Simulation summary

- InTe (P6_3/mmc, hexagonal), 2D slab, 2-layer stack: HSE06 electron affinity χ 3.79 eV
- HfSSe (P3m1, trigonal), 2D slab, 1-layer-thick film: HSE06 (remark: doubtful) electron affinity χ 4.83 eV